OPYZn in R-3m, #166, (11-20) facet, film 5.8 angstroms in thickness by DFT-PBEsol → electron affinity 3.13 eV
sodium gallium selenide NaGaSe2 in I4/mcm, #140 by PBE+D3(BJ) → computed smallest direct gap 1.667 eV